Relaxed structures from a DFT study of interstitial O near the interface of SiO2 on GaN(1-100)

They can include metastable forms and reference structures, such as a clean host or a free molecule. Learned potentials proposed many of the starting structures, and made any amorphous part.

A periodic cell (Ga80H4N80O71Si35), relaxed in r2SCAN:
270
Lattice="12.7344 0 0 0 10.3688 0 -0.7418 0.9081 25.2844" pbc="T T T"
N 10.902 4.707 0.408
Ga 10.914 2.734 0.586
N 4.584 4.847 0.619
Ga 10.941 7.94 0.643
Ga 1.401 8.047 0.6
N 10.859 9.894 0.639
N 1.473 10.037 0.59
Ga 1.413 2.799 0.675
N 7.722 4.615 0.69
N 1.404 4.752 0.66
Ga 7.75 8.02 0.685
Ga 4.604 2.889 0.79
Ga 4.562 8.066 0.792
N 4.633 10.02 0.814
Ga 7.742 2.704 0.938
N 7.708 9.99 0.893
Ga 12.529 0.241 1.488
Ga 9.347 5.366 1.541
Ga 12.49 5.427 1.465
N 12.521 2.191 1.564
Ga 6.18 5.431 1.646
Ga 2.978 5.484 1.584
N 9.352 7.315 1.621
N 12.556 7.379 1.581
Ga 9.355 0.215 1.716
Ga 2.997 0.287 1.679
N 2.993 2.237 1.67
N 9.415 2.159 1.719
N 2.933 7.425 1.658
N 6.171 7.374 1.675
Ga 6.157 0.271 1.827
N 6.12 2.211 1.824
N 12.511 4.787 3.342
Ga 12.519 2.825 3.405
N 2.983 4.812 3.422
N 9.357 4.777 3.414
Ga 12.539 8.008 3.418
N 12.536 9.973 3.366
Ga 9.38 2.824 3.514
Ga 2.978 2.858 3.49
N 6.163 4.805 3.487
Ga 2.956 8.028 3.485
Ga 6.169 8.002 3.514
Ga 9.361 7.973 3.46
N 9.358 9.931 3.518
N 2.979 9.984 3.485
Ga 6.156 2.856 3.598
N 6.156 9.951 3.6
Ga 1.362 5.428 4.328
Ga 10.955 5.421 4.346
Ga 7.775 0.23 4.445
Ga 10.97 0.223 4.374
Ga 1.366 0.252 4.355
Ga 4.549 0.25 4.45
N 1.369 2.207 4.363
N 7.781 2.19 4.44
N 10.97 2.182 4.402
Ga 4.556 5.445 4.394
Ga 7.779 5.424 4.387
N 1.372 7.378 4.387
N 4.551 7.39 4.415
N 7.773 7.368 4.415
N 10.964 7.37 4.387
N 4.545 2.204 4.451
Ga 1.374 2.839 6.201
Ga 10.951 2.837 6.227
N 1.375 4.793 6.176
N 4.568 4.795 6.231
N 7.771 4.794 6.231
N 10.945 4.794 6.205
Ga 1.398 8.013 6.217
Ga 10.967 8 6.238
N 1.389 9.967 6.191
N 10.951 9.952 6.216
Ga 4.558 2.842 6.268
Ga 7.769 2.841 6.261
Ga 4.557 8.02 6.257
Ga 7.763 8.008 6.25
N 4.554 9.97 6.267
N 7.76 9.959 6.267
N -0.204 2.16 7.108
N 2.955 2.196 7.143
Ga 2.958 5.43 7.131
Ga 6.17 5.43 7.148
Ga -0.192 10.595 7.119
Ga 9.363 10.618 7.134
N 6.17 2.198 7.163
N 9.361 2.193 7.157
Ga -0.202 5.415 7.163
Ga 9.369 5.42 7.17
N -0.162 7.386 7.17
N 2.968 7.382 7.192
N 6.154 7.38 7.166
N 9.369 7.377 7.176
Ga 2.955 10.609 7.157
Ga 6.156 10.608 7.161
Ga -0.173 2.704 8.95
N -0.138 4.612 8.936
Ga 2.966 2.842 8.965
Ga 6.157 2.848 8.991
Ga 9.309 2.758 9.008
N 9.315 4.713 8.988
N 2.959 4.797 8.968
N 6.168 4.797 8.99
Ga 6.125 8.014 9.008
Ga -0.075 8.087 8.998
Ga 9.265 8.114 8.963
N -0.171 10.028 8.97
N 2.967 9.961 8.984
N 6.136 9.964 8.986
N 9.308 10.056 8.979
Ga 2.978 8.018 9.051
O 11.483 6.664 9.605
N 1.409 2.147 9.883
N 4.564 2.186 9.868
Ga 10.956 4.96 9.937
Ga 1.347 5.444 9.891
Ga 4.555 5.439 9.875
Ga 7.767 5.403 9.938
N 7.735 7.358 9.871
Ga 4.547 10.595 9.91
Ga 7.705 10.64 9.898
Ga 10.943 10.567 9.927
N 7.713 2.213 9.972
N 10.933 2.192 9.952
N 4.552 7.386 9.99
N 10.829 7.892 10.033
Ga 1.409 10.574 9.952
N 1.429 7.403 10.075
Ga 1.376 2.875 11.642
Ga 4.542 2.845 11.667
N 1.344 4.839 11.712
N 4.551 4.803 11.68
Ga 7.764 8.031 11.662
N 4.517 9.959 11.733
N 7.708 9.977 11.693
Ga 7.692 2.846 11.825
Ga 10.929 2.773 11.834
N 10.887 4.727 11.84
N 7.773 4.786 11.801
N 1.372 9.925 11.775
N 10.921 10.043 11.8
Ga 4.562 8.024 11.854
Ga 10.919 8.102 11.902
Ga 1.398 8.006 12.013
N 2.944 2.229 12.534
N -0.146 2.151 12.639
Ga 2.969 5.416 12.648
N 6.237 7.336 12.628
N 6.074 2.139 12.727
N 9.295 2.16 12.689
Ga -0.234 5.365 12.744
Ga 6.132 5.383 12.659
N 9.29 7.419 12.703
Ga 6.115 10.543 12.68
Ga -0.194 10.56 12.735
Ga 2.951 10.615 12.731
Ga 9.281 10.605 12.655
Ga 9.329 5.434 12.818
N -0.269 7.323 12.921
N 3.082 7.367 13.115
H 9.317 2.467 13.664
Si 2.895 2.871 14.174
O 5.995 4.409 14.189
O 2.888 4.458 14.155
O 6.072 9.535 14.206
O 9.124 9.769 14.238
H 2.876 10.289 14.209
Si 0.044 2.779 14.266
Si 5.754 2.838 14.332
O -0.182 4.361 14.267
Si 6.351 7.961 14.278
Si 9.186 8.173 14.31
O -0.223 9.605 14.3
Si 12.141 8.067 14.544
O 9.463 5.028 14.595
O 1.512 2.315 14.809
O 4.271 2.362 14.838
Si 3.609 7.473 14.898
O 7.797 7.593 14.941
O 5.187 7.068 14.959
O 10.591 7.761 14.976
O 11.65 1.936 15.061
O 6.681 2.143 15.423
O 3.665 8.912 15.69
O 0.157 7.361 15.777
O 2.83 6.443 15.864
Si 9.355 4.711 16.169
O 7.895 4.133 16.517
Si 11.366 2.297 16.608
O 10.378 3.542 16.617
Si 7.271 2.692 16.819
O 8.253 1.472 17.136
O 9.608 5.884 17.25
O 0.035 2.726 17.269
Si 3.892 9.168 17.293
O 10.782 1.033 17.423
Si 0.095 7.588 17.395
Si 2.781 6.417 17.497
O 0.399 9.169 17.571
O 2.795 10.304 17.665
O 1.242 6.592 17.965
O 3.63 7.713 17.977
O 5.288 9.635 17.998
O 6.289 2.937 18.059
Si 9.36 1.075 18.201
O 3.42 5.097 18.172
O 11.475 7.301 18.205
Si 1.432 9.994 18.487
Si 10.114 6.541 18.631
Si 0.426 2.511 18.821
O 9.029 10.022 18.811
O 0.804 0.97 19.077
O 1.637 3.473 19.137
O 8.933 7.509 19.151
O 9.398 2.241 19.328
Si 3.106 4.017 19.35
O 4.144 2.791 19.373
Si 5.732 2.555 19.517
Si 5.628 9.848 19.6
O 1.82 9.004 19.678
O 11.935 2.944 19.758
O 6.047 1.018 19.851
O 10.437 5.594 19.93
Si 8.55 8.9 19.851
O 6.934 8.979 20.051
Si 10.584 2.392 20.427
O 4.305 9.557 20.512
O 6.377 3.434 20.724
O 3.154 4.656 20.823
Si 2.91 8.768 20.826
O 10.887 0.905 20.948
O 3.296 7.22 20.884
O 8.166 5.335 21.154
O 5.486 5.847 21.215
O 9.418 9.093 21.224
Si 9.766 5.077 21.323
O 10.08 3.492 21.489
Si 6.688 4.798 21.532
Si 3.886 5.891 21.52
O 12.062 8.983 21.77
Si 10.715 9.906 21.792
O 2.069 9.14 22.145
O 10.359 5.765 22.701
Si 0.587 9.287 22.785
O 3.489 5.809 23.099
O 0.326 10.877 23.102
O 6.691 4.68 23.156
O 10.543 10.426 23.307
O 2.641 0.9 23.832
O 8.224 11.051 23.813
O 8.277 6.599 23.93
O 5.441 11.084 23.875
Si 9.884 6.468 24.093
O 5.641 6.829 24.122
Si 1.105 1.294 24.249
Si 6.904 5.854 24.242
O 0.55 8.429 24.15
Si 9.757 1.04 24.279
O 10.105 2.605 24.356
O 0.795 2.857 24.355
Si 4.049 6.636 24.358
O 10.441 7.931 24.358
Si 6.874 1.179 24.535
Si 4.043 1.312 24.489
O 4.09 2.908 24.53
O 3.489 8.118 24.505
H 7.066 8.732 24.462
O 6.971 2.752 24.656
H 0.692 6.001 24.979

A periodic cell (Ga80H4N80O71Si35), relaxed in r2SCAN:
270
Lattice="12.7344 0 0 0 10.3688 0 -0.7418 0.9081 25.2844" pbc="T T T"
N 10.889 4.712 0.409
Ga 10.906 2.74 0.582
N 4.568 4.854 0.621
Ga 7.711 8.02 0.619
Ga 1.404 8.057 0.589
N 10.86 9.894 0.635
N 1.474 10.048 0.584
Ga 1.406 2.817 0.677
N 7.703 4.614 0.679
N 1.392 4.769 0.67
Ga 10.936 7.942 0.657
Ga 4.595 2.9 0.798
Ga 4.554 8.075 0.762
N 4.626 10.03 0.804
Ga 7.732 2.708 0.932
N 7.695 9.989 0.878
Ga 12.53 0.259 1.472
Ga 9.325 5.354 1.54
Ga 12.472 5.429 1.483
N 12.514 2.203 1.561
Ga 6.167 5.434 1.646
Ga 2.967 5.495 1.597
N 9.301 7.312 1.551
N 12.564 7.39 1.594
Ga 9.346 0.215 1.694
Ga 2.995 0.304 1.677
N 9.406 2.145 1.7
N 2.982 2.251 1.677
N 2.938 7.441 1.652
N 6.152 7.381 1.654
Ga 6.152 0.276 1.821
N 6.114 2.213 1.825
N 12.481 4.78 3.349
N 12.564 10.009 3.349
Ga 12.505 2.823 3.408
N 9.302 4.699 3.379
N 2.961 4.821 3.434
Ga 9.193 8.002 3.366
Ga 0.015 8.063 3.399
Ga 9.356 2.782 3.503
Ga 2.968 2.874 3.498
N 6.143 4.803 3.485
Ga 6.13 8.012 3.496
Ga 3.046 8.058 3.475
N 9.344 9.942 3.5
N 2.989 10.013 3.489
Ga 6.152 2.861 3.6
N 6.146 9.962 3.595
Ga 1.325 5.469 4.332
Ga 10.974 0.195 4.364
Ga 1.373 0.272 4.367
N 1.36 2.222 4.385
N 10.958 2.159 4.413
Ga 10.892 5.348 4.378
Ga 4.544 5.449 4.395
Ga 7.775 5.43 4.372
N 1.558 7.397 4.413
N 4.573 7.39 4.434
N 7.664 7.368 4.405
Ga 7.765 0.225 4.454
Ga 4.553 0.273 4.456
N 4.538 2.221 4.46
N 7.764 2.175 4.455
N 10.285 7.135 4.566
N 11.808 7.289 4.789
Ga 1.363 2.849 6.218
Ga 10.937 2.797 6.248
N 10.938 4.745 6.25
N 1.363 4.819 6.197
N 4.561 4.806 6.244
N 7.77 4.796 6.23
Ga 1.425 8.025 6.216
Ga 7.781 7.99 6.244
Ga 10.873 8.05 6.243
N 1.363 9.965 6.219
N 10.938 9.973 6.24
Ga 7.768 2.84 6.269
Ga 4.557 2.852 6.275
Ga 4.568 8.022 6.269
N 7.764 9.948 6.278
N 4.548 9.975 6.275
N 2.949 2.203 7.15
Ga 2.959 5.443 7.144
Ga 12.517 5.386 7.143
N -0.206 2.182 7.169
N 6.165 2.199 7.17
N 9.347 2.189 7.199
Ga 6.173 5.434 7.152
Ga 9.362 5.425 7.164
N 2.964 7.395 7.226
N 6.164 7.383 7.185
Ga -0.204 10.599 7.166
Ga 2.953 10.614 7.168
Ga 6.158 10.607 7.165
Ga 9.346 10.609 7.177
N 9.375 7.375 7.254
O -0.07 7.357 7.388
Ga -0.221 2.841 8.991
Ga 2.965 2.842 8.973
Ga 6.17 2.845 8.997
Ga 9.343 2.839 9.034
N -0.214 4.808 9.001
N 2.959 4.801 8.98
N 6.176 4.798 8.999
N 9.355 4.786 9.017
Ga 6.156 8.02 9.019
Ga 9.368 8.029 9.048
N -0.198 9.96 9.008
N 2.96 9.978 9.002
N 6.152 9.971 8.994
N 9.356 9.982 9.016
Ga 2.974 8.033 9.077
Ga -0.143 8.039 9.197
N 1.373 2.185 9.872
N 4.568 2.191 9.873
Ga 4.567 5.446 9.884
Ga 1.382 5.455 9.926
N 7.763 7.363 9.901
Ga 4.559 10.6 9.919
Ga 7.738 10.632 9.896
Ga 10.947 10.618 9.93
N 7.742 2.217 9.968
N 10.94 2.206 9.954
Ga 7.771 5.41 9.951
Ga 10.93 5.411 9.968
N 4.563 7.396 9.998
N 10.968 7.369 9.989
Ga 1.391 10.594 9.954
N 1.437 7.399 10.133
Ga 1.38 2.873 11.652
Ga 4.555 2.852 11.671
N 1.364 4.834 11.735
N 4.565 4.809 11.689
Ga 7.771 8.04 11.678
N 4.535 9.963 11.741
N 7.724 9.985 11.696
N 10.953 9.957 11.747
Ga 7.715 2.84 11.827
Ga 10.944 2.853 11.794
N 7.788 4.78 11.814
N 10.912 4.8 11.82
Ga 10.961 8.008 11.815
N 1.389 9.937 11.778
Ga 4.582 8.029 11.863
Ga 1.432 8.019 12.066
N 2.955 2.232 12.532
N -0.159 2.151 12.626
N 6.25 7.338 12.641
Ga 9.328 10.589 12.616
N 6.089 2.147 12.73
N 9.34 2.153 12.659
Ga 2.989 5.415 12.669
Ga 6.149 5.383 12.669
N 9.323 7.425 12.679
Ga -0.198 10.551 12.716
Ga 2.967 10.622 12.735
Ga 6.135 10.552 12.686
Ga -0.21 5.371 12.772
Ga 9.344 5.441 12.827
N -0.235 7.324 12.936
N 3.108 7.371 13.133
H 9.368 2.432 13.643
Si 2.898 2.866 14.177
O 5.987 4.416 14.199
O 2.887 4.453 14.172
O 6.095 9.544 14.212
O 9.17 9.781 14.214
H 2.889 10.285 14.211
Si 0.038 2.761 14.26
Si 5.759 2.842 14.336
O -0.188 4.343 14.274
Si 6.374 7.972 14.287
Si 9.222 8.185 14.287
O -0.217 9.617 14.292
Si 12.157 8.077 14.542
O 9.47 5.029 14.599
O 1.511 2.299 14.795
O 4.277 2.355 14.835
Si 3.636 7.481 14.914
O 7.833 7.607 14.921
O 5.215 7.083 14.982
O 10.611 7.759 14.971
O 11.649 1.918 15.059
O 6.687 2.149 15.425
O 3.68 8.922 15.699
O 0.177 7.377 15.777
O 2.853 6.447 15.871
Si 9.366 4.708 16.173
O 7.904 4.135 16.525
Si 11.37 2.285 16.606
O 10.386 3.534 16.611
Si 7.276 2.696 16.823
O 8.254 1.472 17.137
O 0.041 2.708 17.265
O 9.628 5.88 17.251
Si 3.902 9.176 17.304
O 10.781 1.025 17.424
Si 0.107 7.598 17.396
Si 2.793 6.423 17.505
O 0.409 9.179 17.573
O 2.805 10.312 17.676
O 1.252 6.598 17.964
O 3.639 7.72 17.985
O 5.3 9.64 18.005
O 6.288 2.937 18.059
Si 9.36 1.077 18.203
O 3.43 5.102 18.177
O 11.485 7.311 18.202
Si 1.441 9.999 18.494
Si 10.126 6.548 18.631
Si 0.43 2.51 18.819
O 9.026 10.027 18.816
O 0.811 0.972 19.09
O 1.641 3.475 19.122
O 8.938 7.513 19.14
O 9.401 2.249 19.323
Si 3.108 4.018 19.35
O 4.147 2.792 19.378
Si 5.736 2.556 19.519
Si 5.635 9.85 19.608
O 1.827 9 19.679
O 11.938 2.947 19.753
O 6.053 1.02 19.857
O 10.448 5.608 19.935
Si 8.553 8.899 19.851
O 6.939 8.977 20.057
Si 10.585 2.401 20.424
O 4.311 9.556 20.516
O 6.385 3.437 20.721
O 3.143 4.657 20.823
Si 2.914 8.771 20.832
O 10.882 0.913 20.946
O 3.293 7.222 20.897
O 8.166 5.347 21.136
O 5.479 5.842 21.213
O 9.426 9.09 21.221
Si 9.765 5.09 21.322
O 10.08 3.504 21.484
Si 6.692 4.805 21.524
Si 3.88 5.886 21.524
O 12.067 8.995 21.762
Si 10.716 9.911 21.788
O 2.071 9.159 22.143
O 10.345 5.774 22.705
Si 0.588 9.302 22.78
O 6.71 4.686 23.146
O 3.477 5.795 23.1
O 0.321 10.891 23.101
O 10.539 10.425 23.303
O 2.636 0.92 23.822
O 8.221 11.059 23.809
O 8.268 6.625 23.937
O 5.431 11.103 23.86
Si 9.875 6.478 24.101
O 5.626 6.821 24.109
O 0.551 8.439 24.142
Si 1.102 1.31 24.246
Si 6.899 5.86 24.236
Si 9.756 1.042 24.275
O 10.11 2.605 24.353
O 0.79 2.872 24.358
Si 4.035 6.63 24.355
O 10.454 7.933 24.372
H 6.965 8.774 24.391
Si 6.866 1.188 24.524
Si 4.037 1.331 24.482
O 4.081 2.926 24.534
O 3.476 8.115 24.483
O 6.96 2.76 24.648
H 0.677 6.023 24.99

A periodic cell (Ga80H4N80O71Si35, charge +1, net moment 1 μB), relaxed in r2SCAN:
270
Lattice="12.7344 0 0 0 10.3688 0 -0.7418 0.9081 25.2844" pbc="T T T"
N 10.894 4.724 0.402
Ga 10.906 2.753 0.572
N 4.576 4.863 0.619
Ga 7.723 8.038 0.634
Ga 10.933 7.96 0.604
Ga 1.396 8.068 0.575
N 10.852 9.913 0.627
N 1.468 10.057 0.578
Ga 1.407 2.819 0.659
N 7.71 4.627 0.683
N 1.397 4.772 0.651
Ga 4.598 2.908 0.783
Ga 4.562 8.085 0.757
N 4.628 10.038 0.799
Ga 7.73 2.72 0.929
N 7.696 10.005 0.876
Ga 12.481 5.451 1.44
Ga 12.523 0.264 1.46
Ga 9.334 5.38 1.514
N 12.515 2.214 1.556
Ga 6.172 5.448 1.635
Ga 2.971 5.5 1.572
N 9.325 7.329 1.558
N 2.933 7.441 1.626
N 12.547 7.402 1.556
Ga 9.342 0.237 1.689
Ga 2.995 0.31 1.658
N 9.407 2.179 1.711
N 2.985 2.259 1.666
N 6.162 7.393 1.664
Ga 6.15 0.287 1.814
N 6.112 2.226 1.824
N 12.506 4.823 3.334
Ga 12.512 2.862 3.386
N 2.973 4.837 3.424
N 9.344 4.801 3.403
Ga 9.307 7.992 3.37
Ga 12.53 8.039 3.375
Ga 2.978 8.05 3.427
N 12.529 10.001 3.355
Ga 2.977 2.884 3.481
Ga 9.363 2.851 3.499
N 6.152 4.824 3.486
Ga 6.158 8.023 3.499
N 9.343 9.949 3.497
N 2.975 10.007 3.472
Ga 6.15 2.873 3.595
N 6.149 9.97 3.595
Ga 1.361 0.307 4.314
Ga 10.955 0.281 4.321
Ga 1.351 5.441 4.326
Ga 10.943 5.431 4.326
N 1.384 7.401 4.333
N 10.918 7.386 4.288
Ga 7.768 0.249 4.439
Ga 4.544 0.271 4.445
N 1.358 2.246 4.356
N 7.777 2.208 4.444
N 10.963 2.22 4.386
Ga 7.767 5.442 4.38
Ga 4.549 5.464 4.392
N 4.541 7.413 4.417
N 7.763 7.39 4.408
N 4.536 2.225 4.455
Ga 1.604 8.17 6.049
Ga 10.704 8.15 6.008
Ga 1.371 2.808 6.209
Ga 10.931 2.802 6.227
N 1.362 4.782 6.186
N 4.553 4.822 6.238
N 7.766 4.809 6.229
N 10.935 4.778 6.191
N 10.904 10.043 6.178
N 1.413 10.062 6.173
Ga 4.557 2.867 6.27
Ga 7.762 2.854 6.266
Ga 4.571 8.033 6.263
Ga 7.731 8.023 6.252
N 4.55 9.982 6.268
N 7.754 9.973 6.269
O 12.513 7.871 6.667
Ga 2.939 5.436 7.143
N 9.381 7.386 7.148
Ga -0.209 10.556 7.149
Ga 2.977 0.282 7.179
Ga 9.335 0.274 7.17
N 2.96 2.222 7.157
N 6.162 2.212 7.164
N 9.347 2.216 7.192
N 12.518 2.17 7.168
Ga 12.513 5.164 7.219
Ga 6.164 5.431 7.159
Ga 9.365 5.421 7.158
N 2.929 7.402 7.197
N 6.148 7.384 7.177
Ga 6.152 10.624 7.165
N -0.151 7.029 7.725
Ga -0.224 2.754 9.035
Ga 2.962 2.843 8.987
Ga 6.168 2.842 9.002
Ga 9.345 2.836 9.039
N 2.948 4.805 8.979
N 6.172 4.796 8.996
N 9.363 4.79 9.003
Ga 6.151 8.022 9.022
Ga 9.388 8.018 9.005
N -0.198 9.933 9.008
N 2.959 9.966 8.993
N 6.149 9.971 8.985
N 9.357 9.967 8.988
N -0.217 4.692 9.086
Ga 2.956 8.026 9.086
Ga -0.144 8.041 9.381
N 1.389 2.149 9.89
N 4.566 2.184 9.873
Ga 4.561 5.439 9.89
Ga 7.771 5.404 9.949
N 7.777 7.358 9.865
Ga 4.556 10.592 9.923
Ga 7.74 10.621 9.891
Ga 10.934 10.589 9.94
N 7.743 2.208 9.958
N 10.918 2.167 9.973
Ga 1.378 5.422 9.965
Ga 10.928 5.38 10.002
N 10.926 7.344 10.041
N 4.558 7.389 9.984
Ga 1.4 10.569 9.971
N 1.465 7.373 10.207
Ga 1.38 2.847 11.674
Ga 4.553 2.838 11.679
N 4.557 4.797 11.689
Ga 7.775 8.022 11.666
N 4.53 9.947 11.736
N 7.724 9.968 11.684
Ga 7.712 2.825 11.828
Ga 10.939 2.827 11.819
N 1.363 4.805 11.766
N 7.786 4.767 11.803
N 10.901 4.773 11.845
N 1.385 9.914 11.792
N 10.946 9.932 11.755
Ga 4.576 8.014 11.867
Ga 10.935 7.986 11.866
Ga 1.445 7.999 12.131
N 2.959 2.212 12.544
N -0.162 2.127 12.638
N 6.25 7.322 12.627
Ga 9.318 10.572 12.625
N 6.09 2.128 12.724
N 9.329 2.134 12.668
Ga 2.989 5.395 12.693
Ga 6.146 5.368 12.667
N 9.299 7.402 12.7
Ga -0.203 10.53 12.731
Ga 6.134 10.535 12.681
Ga 2.968 10.606 12.746
Ga -0.216 5.346 12.799
Ga 9.33 5.42 12.845
N -0.244 7.299 12.96
N 3.109 7.353 13.15
H 9.346 2.41 13.653
Si 2.906 2.843 14.194
O 2.9 4.43 14.192
O 5.992 4.395 14.191
O 6.086 9.524 14.2
O 9.152 9.764 14.219
H 2.896 10.251 14.217
Si 0.04 2.733 14.279
Si 5.767 2.821 14.338
O -0.189 4.315 14.295
Si 6.368 7.953 14.283
Si 9.204 8.169 14.307
O -0.221 9.593 14.301
O 9.446 5.006 14.611
Si 12.146 8.057 14.567
O 1.517 2.272 14.802
O 4.289 2.329 14.839
Si 3.639 7.464 14.935
O 7.816 7.591 14.936
O 5.214 7.053 14.97
O 10.596 7.745 14.983
O 11.649 1.888 15.069
O 6.708 2.132 15.414
O 3.698 8.907 15.709
O 0.165 7.355 15.796
O 2.85 6.435 15.888
Si 9.352 4.687 16.188
Si 11.362 2.265 16.614
O 10.374 3.51 16.608
O 7.894 4.114 16.552
Si 7.271 2.667 16.831
O 8.245 1.44 17.145
O 0.033 2.701 17.266
O 9.625 5.865 17.254
Si 3.903 9.167 17.317
O 10.777 1.006 17.432
Si 0.102 7.586 17.416
Si 2.791 6.413 17.525
O 0.403 9.169 17.578
O 2.8 10.3 17.673
O 1.25 6.591 17.984
O 3.639 7.712 17.998
O 5.298 9.635 18.019
O 6.265 2.896 18.054
Si 9.355 1.053 18.21
O 3.43 5.093 18.196
O 11.478 7.299 18.217
Si 1.436 9.995 18.494
Si 10.12 6.53 18.637
Si 0.423 2.506 18.822
O 9.032 10.002 18.827
O 0.811 0.969 19.089
O 1.627 3.479 19.131
O 8.932 7.489 19.157
O 9.389 2.229 19.325
O 4.13 2.767 19.38
Si 3.101 4.001 19.36
Si 5.719 2.537 19.522
Si 5.634 9.836 19.622
O 1.82 9.001 19.683
O 11.927 2.936 19.753
O 6.045 1.007 19.883
O 10.442 5.579 19.932
Si 8.549 8.879 19.862
O 6.937 8.962 20.07
Si 10.576 2.384 20.422
O 4.31 9.532 20.528
O 6.366 3.436 20.715
O 3.151 4.63 20.839
Si 2.908 8.756 20.83
O 10.878 0.897 20.945
O 3.267 7.201 20.888
O 8.16 5.332 21.145
O 5.474 5.849 21.214
O 9.418 9.074 21.236
Si 9.758 5.065 21.316
O 10.069 3.481 21.489
Si 6.679 4.8 21.518
Si 3.874 5.877 21.518
O 12.06 8.982 21.766
Si 10.71 9.9 21.788
O 2.071 9.144 22.149
O 10.345 5.754 22.698
Si 0.586 9.292 22.772
O 6.69 4.69 23.147
O 3.482 5.799 23.102
O 0.32 10.882 23.094
O 10.54 10.428 23.306
O 2.636 0.923 23.82
O 8.22 11.071 23.8
O 8.268 6.623 23.937
O 5.434 11.108 23.857
Si 9.876 6.477 24.076
O 5.633 6.838 24.122
O 0.545 8.432 24.14
Si 1.099 1.311 24.23
Si 6.897 5.863 24.228
Si 9.754 1.058 24.26
O 10.106 2.621 24.348
O 0.785 2.873 24.345
Si 4.041 6.642 24.346
O 10.448 7.935 24.337
H 7.002 8.77 24.409
Si 6.867 1.2 24.516
Si 4.038 1.336 24.471
O 4.087 2.93 24.526
O 3.483 8.126 24.483
O 6.968 2.77 24.649
H 0.69 6.022 24.97
